First-principles data

| compound | case | functional | remark | filled Kohn-Sham defect level of H relative to the conduction band minimum (CBM) in the -1 charge state [eV] |
|---|---|---|---|---|
| interstitial hydrogen in amorphous indium lanthanum oxide (In:La = 5:1) | average over sites | DD-PBE0 | a learned potential made the glass; leaves out levels buried in the valence band, so may be too shallow | -2.64 |